| compound | symmetry | case | functional | result | experimental value |
|---|---|---|---|---|---|
| monoclinic GaNbO₄ | C2/m | ε_biax = +1.5% in the (001) plane | vdW-DF-C09 | calculated minimum direct band gap 3.657 eV | - |
| tetragonal Mg₄RbSb₃ | P4/mmm | - | PBEsol+D3(BJ) | direction-averaged hole mass m_h (harmonic mean) 0.553 m₀ | - |
| tetragonal Ni₂Si₂Zr | I4/mmm | - | SevenNet-l3i5 (machine-learned potential) | formation energy from the elements -0.83 eV/atom | - |
| tetragonal AgS₂Sb | P4mm | - | r2SCAN meta-GGA | a-axis lattice constant 3.875 angstrom; unit-cell edge length c 5.896 angstrom; D_calc 5.510 g/cm3; avg. NN distance r_NN 2.487 angstrom | AgS2Sb (miargyrite, C2/c): density 5.25 g/cm³ |